First-principles data

Within LAK on r2SCAN geometries, a Ga atom (bonded to 5 O; 3.83 Å from the defect) (the lower in coupling of 2 such) at interstitial H (charge -1; as H on metal; nearest metals Ga at 1.8 Å, In at 1.9 Å, Ga at 2.5 Å, Ga at 2.9 Å and Ga at 3.1 Å) in amorphous In-Ga oxide (In:Ga = 2:1) (remark: such values missed their lab check; a learned potential made the glass; usually not the lowest form at this charge) is found to have a ⁷¹Ga NMR quadrupolar coupling parameter C_Q of 12.6 MHz.
Within ωB97X-D3(BJ), the activated complex through which WBr5 and SiH(CH3)3 exchange ligands in the gas phase to form WHBr4 and SiBr(CH3)3 (doublet pathway) is found to have a Si···Br separation in the nascent bond of 2.60 angstrom and a Si–Br Mayer bond order (forming bond) of 0.53.
a lone Cr ad-atom on Pt(100) was studied in r2SCAN+rVV10, where its nearest Pt neighbor distance at the minimum-energy binding site equals 2.51 angstrom, its Δz from the clean surface's topmost atom, at the most stable binding site equals 1.59 angstrom, its q_Bader at the most stable adsorption site equals 0.99 e and its adatom spin moment magnitude (Hirshfeld) at the preferred adsorption site equals 3.54 μB.
Within PBEsol, Zr segregated to the coincidence interface between Cu(001) and TiN(001) (interfacial solute density of one atom per 0.83 nm², 13:9 surface cells in coincidence at 33.7°, TiN side strained by 1.5% and 1.5%) (remark: the same calculation in r2SCAN missed its lab check; an idealized interface, with no sites tried inside the TiN) is found to have an effect of solute on work of separation, per solute atom, Rice-Wang (positive = cohesion-enhancing, negative = embrittling), TiN-side fracture surface carrying the solute of 3.50 eV.
A Zn atom (bonded to 4 O at 1.88 to 2.12 Å) in amorphous Ga-Zn oxide (Ga:Zn = 1:1) (defect-free, quenched sample 8) was studied in r2SCAN (remark: such values missed their lab check; a learned potential made the glass), where its ⁶⁷Zn quadrupole coupling C_Q (eQV_zz/h) equals -25.8 MHz and its asymmetry η_Q of the quadrupole coupling tensor equals 0.83.
The band of the antisymmetric B-H stretch of BH2 bonded to two Si (one mode per cell) at the reacting site after the step BH3(g) → BH2* + H* (at neighbouring atoms of two dimers in one row (bare Si and bare Si)) on H/Si(001)-(2×1) (fully covered apart from the reacting sites) (supercell cross-section 2.4 nm²) was studied in rev-vdW-DF2 (remark: the product may have lower forms), where its average interatomic distance in the bonds that stretch equals 1.200 angstrom.
Within ωB97X-D3(BJ), gaseous MoCl(NCMe)⁻ (quintet, rearranged, anion of: (acetonitrile)chloromolybdenum) is found to have a Mo–Cl separation of 2.452 angstrom and a Mo–N separation of 2.069 angstrom.
Ru(Me-amd)2(CO)2 adsorbed on Ru(10-15) precovered with 17.7 Si per nm² (1.69 nm² cell, Me-amd: N,N'-dimethylacetamidinate) was studied in r2SCAN+rVV10//rev-vdW-DF2 (remark: the same calculation in rev-vdW-DF2 missed its lab check on clean surfaces; an adsorbed state may be short-lived; the layer is metastable; the clean surface was searched harder than the layer; it binds differently on the clean surface), where its adsorption energy penalty vs. the clean surface (positive = weaker binding) equals 3.48 eV.
Within r2SCAN, an O atom (bonded to 3 In and 1 Zn; 2.85 Å from the defect) at an O vacancy (charge +2; the missing O was bonded to 1 In, 1 Ga and 1 Zn; nearest metals In at 2.2 Å, Ga at 2.5 Å, Zn at 2.7 Å, Zn at 2.7 Å and In at 3.5 Å) in amorphous In-Ga-Zn-O (In:Ga:Zn = 3:2:1) (remark: not checked against measurements; a learned potential made the glass; without the cell's charged background, about 0.2 eV higher per unit of positive charge; with the core hole its sign may differ) is found to have an initial-state oxygen 1s core-electron binding energy minus its mean value in the film without defects of -0.11 eV and an O 1s binding energy shift without final-state effects, relative to the same atom in the absence of the defect of 0.21 eV.
Within r2SCAN+rVV10, ZrN(100), bare before modification, with each of 2.4 N per nm² replaced by 2 O (0.84 nm^2 surface supercell) (remark: a rebuilt layer, which a real surface needn't reach) is found to have an initial-state mean Bader charge of the surface zirconium atoms that go on to bond 1 added O of 1.95 e, a final-state mean Bader charge of surface zirconium bonded to 1 added O of 2.01 e, a pre-modification average Zr–N back-bond distance (bonds that remain unbroken) at surface Zr sites that bind 1 added O of 2.277 angstrom and a mean d(Zr–N) of intact back bonds, post-modification, surface Zr with 1 added O of 2.261 angstrom.
the reaction Sc(acac)3* → Sc(CH3C(O)CHC(CH2)O)(acac)2* + H* on Al/Sc-terminated Al3Sc(111) precovered with 15.3 Al per nm² (2.03 nm² cell, acac: acetylacetonate) was studied in r2SCAN+rVV10//rev-vdW-DF2 (remark: the same calculation in rev-vdW-DF2 missed its lab check on clean surfaces' barriers; the surface itself rearranges; an adsorbed state may be short-lived; the layer rearranges into a higher form than its reference, and a lower one may exist), where its activation energy (E_a) relative to the adsorbed reactant state equals 1.10 eV.
Within r2SCAN-D4/SMD//B3LYP-D4, aqueous-phase Si–N bond cleavage by H2O in the silicon nitride model cluster Si(NH2)2(OH)-NHSiH3 (6 additional explicit water molecules, pure water, associative mechanism) (remark: this method missed its lab check; the change with temperature is unreliable; ωB97M-V's Si-N barriers are far below those from measured etch rates) is found to have a common logarithm of the transition-state theory (TST) rate per bond per second in pure water at 80 °C of 5.9 and a common logarithm of the transition-state theory (TST) rate per bond per second in pure water at 160 °C of 5.4.